[LDA] Ba₂PtCuSb₂ (P6̄m2, hexagonal), +3% equibiaxial strain in (0001): density of states N(E) averaged over approximately E_F ± 0.2 eV = 0.572 states/eV per atom
[LDA] Ru₂CoNiAl₄ (P4mm, tetragonal): density of states N(E) averaged over approximately E_F ± 0.2 eV = 0.555 states/eV per atom